compound  functional  remark  energy of the quartet relative to the doublet [kJ/mol]
gaseous CoHCl2I  ωB97M-V//ωB97X-D3(BJ)  spin-contaminated; a species has a lower, rearranged form  4.9